Computed values

monoclinic MgCd₂SeTe₂ in Cm, monoclinic, (010) slab, 6.7 Å thick film by DFT (PBE) -> ionization potential 5.55 eV
MgCd₂Zn₃O₆, (10-10)-oriented slab, ~10 Å thick ({11-20} of the parent hexagonal lattice), outermost Cd replaced by Hg by DFT-LDA -> ionization potential 6.43 eV
Cs2PtBr6, (110) film, about 8 Å thick (on the ordered crystal's own axes), with I for the outermost Br by PW91 -> ionization potential 5.78 eV
rhombohedral Zn₂PBr in R3m, rhombohedral, 2D slab, 3-layer by r2SCAN meta-GGA (remark: doubtful) -> ionization potential 4.20 eV